DFT results

| Crystal | Symmetry | System | Method | Calculated smallest direct gap [eV] | experiment |
|---|---|---|---|---|---|
| AgGaSeTe | Cc, #9 | - | HSE06 | 1.244 | - |
| LiSrSb | P4/nmm | - | PBEsol+SOC | 0.499 | - |
| MgCd2S2Te | P3m1, #156 | at 3 GPa | PBEsol | 0.150 | - |
| chalcopyrite ZGP | I-42d, #122 | +1.12% shear strain between [100] and [001] | HSE06 | 2.043 | unstrained ZnGeP2 (chalcopyrite, I-42d): smallest direct gap = 2.37 eV (298 K) |
| GaAlWO6 | P-31c, #163 | on the lattice of InAlWO6 | HSE06 | 3.796 | - |
| Cu2InGaS4 | I-4, #82 | - | GW (G0W0@PBEsol) | 2.938 | - |
| WMo3Te8 | Imm2, #44 | +3% biaxial strain in the (010) plane | HSE06 | 1.067 | - |
| rhombohedral potassium niobium oxide | - | +2% biaxial strain in the (0001) plane, other dimensions held | HSE06 | 4.786 | - |
| CsInSe2 | I-4m2, #119 | on the lattice of CsInTe2 | DD-r2SCANH | 1.783 | - |
| SnSi7 | I-42m | at 2 GPa | PBE0 | 1.764 | - |
| YScAlN3 | P3m1, #156 | +0.8% uniaxial strain along [1-100] | LC-ωPBE | 7.701 | - |
| SrZn3S4 | P4/mmm, #123 | - | LC-ωPBE | 6.140 | - |
| CsRbSbF5 | Amm2 | +1.6% biaxial strain in the (100) plane, other dimensions held | optB88-vdW | 4.768 | - |
| Ag2CdGeTe2Se2 | C2, #5 | +1.5% biaxial strain in the (100) plane, other dimensions held | GW (G0W0@r2SCAN) | 0.502 | - |
| PTeS2 | P1, #1 | - | HISS | 1.932 | - |
| BeZn2STe2 | P63mc, #186 | +3% biaxial strain in the (11-20) plane | HSE12s | 1.197 | - |